First-principles data

Q: What does scalar-relativistic r2SCAN give for an isolated pair of neutral C and Ir atoms (lowest electronic state found)?
A: The highest occupied orbital energy (0.5 Å apart) is -3.38 eV, the highest occupied orbital energy (0.6 Å apart) is -3.18 eV, the highest occupied orbital energy (0.7 Å apart) is -4.23 eV, the highest occupied orbital energy (0.8 Å apart) is -4.22 eV, the highest occupied orbital energy (0.9 Å apart) is -4.39 eV and the highest occupied orbital energy (1 Å apart) is -4.67 eV.

Q: What does scalar-relativistic r2SCAN give for a neutral In atom interacting with a neutral Au atom in vacuum (in the lowest electronic state located)?
A: The highest occupied orbital energy (1.5 Å apart) is -4.08 eV, the highest occupied orbital energy (1.6 Å apart) is -4.36 eV, the highest occupied orbital energy (1.8 Å apart) is -4.73 eV, the highest occupied orbital energy (2 Å apart) is -5.00 eV, the highest occupied orbital energy (2.2 Å apart) is -5.18 eV and the highest occupied orbital energy (2.4 Å apart) is -5.29 eV.

Q: What does scalar-relativistic r2SCAN give for a neutral Cr atom interacting with a neutral Mn atom in vacuum (in the lowest electronic state located)?
A: The highest occupied orbital energy (0.5 Å apart) is -4.00 eV, the highest occupied orbital energy (0.6 Å apart) is -3.02 eV, the highest occupied orbital energy (0.7 Å apart) is -3.00 eV, the highest occupied orbital energy (0.8 Å apart) is -3.16 eV, the highest occupied orbital energy (0.9 Å apart) is -3.30 eV and the highest occupied orbital energy (1 Å apart) is -3.37 eV.

Q: What does scalar-relativistic r2SCAN give for a neutral Ag atom interacting with a neutral Ba atom in vacuum (in the lowest electronic state located)?
A: The highest occupied orbital energy (2.4 Å apart) is -2.86 eV and the highest occupied orbital energy (2.6 Å apart) is -2.92 eV.

Q: What does scalar-relativistic r2SCAN give for a neutral B atom interacting with a neutral Pt atom in vacuum (in the lowest electronic state located)?
A: The highest occupied orbital energy (1.1 Å apart) is -4.78 eV, the highest occupied orbital energy (1.2 Å apart) is -5.01 eV, the highest occupied orbital energy (1.3 Å apart) is -5.23 eV, the highest occupied orbital energy (1.4 Å apart) is -5.42 eV and the highest occupied orbital energy (1.5 Å apart) is -5.57 eV.

Q: What does scalar-relativistic r2SCAN give for an isolated pair of neutral Mo and Au atoms (lowest electronic state found)?
A: The highest occupied orbital energy (1.4 Å apart) is -4.03 eV, the highest occupied orbital energy (1.5 Å apart) is -4.04 eV, the highest occupied orbital energy (1.6 Å apart) is -4.02 eV, the highest occupied orbital energy (1.8 Å apart) is -4.20 eV, the highest occupied orbital energy (2 Å apart) is -4.42 eV and the highest occupied orbital energy (2.2 Å apart) is -4.64 eV.

Q: What does scalar-relativistic r2SCAN give for a neutral Ni atom interacting with a neutral In atom in vacuum (in the lowest electronic state located)?
A: The highest occupied orbital energy (0.7 Å apart) is -4.81 eV, the highest occupied orbital energy (0.8 Å apart) is -5.53 eV, the highest occupied orbital energy (0.9 Å apart) is -5.80 eV, the highest occupied orbital energy (1 Å apart) is -5.73 eV, the highest occupied orbital energy (1.1 Å apart) is -5.18 eV and the highest occupied orbital energy (1.2 Å apart) is -4.09 eV.

Q: What does scalar-relativistic r2SCAN give for an isolated pair of neutral O and Rb atoms (lowest electronic state found)?
A: The highest occupied orbital energy (0.45 Å apart) is -4.21 eV, the highest occupied orbital energy (0.5 Å apart) is -3.75 eV, the highest occupied orbital energy (0.6 Å apart) is -3.10 eV, the highest occupied orbital energy (0.7 Å apart) is -2.73 eV, the highest occupied orbital energy (0.8 Å apart) is -2.54 eV and the highest occupied orbital energy (0.9 Å apart) is -2.44 eV.